slab model of the monoclinic HfO2 (001) surface (P21/c, free-standing, 6 cation layers), 2×1 cell, bare, doped with 1 Al for Hf and 1 interstitial H per 53 Å² cell, dopants in the outermost cation layer
functional: r2SCAN on r2SCAN+rVV10 geometries
remark: not checked against measurements
Al doping energy ΔE with uptake of corundum Al2O3 and H2O and release of m-HfO2: -1.394 eV per Al
dopant-induced shift in the vacuum-level step ΔE_vac (dopant side minus far side): -0.07 eV

free-standing ZrO2 slab (parent phase: polar orthorhombic Pca21, orientation: (100), cation layers: 6), polar axis c, 1×2 cell, bare, doped with 2 Al for Zr and 1 O vacancy per 51 Å² cell, dopants in the middle layers
functional: one-shot HSE06 on r2SCAN+rVV10 orbitals and geometries
remark: not checked against measurements; includes the doped film's leaving its phase
E_sol(Al) w.r.t. α-Al₂O₃ and monoclinic ZrO2: 0.519 eV per Al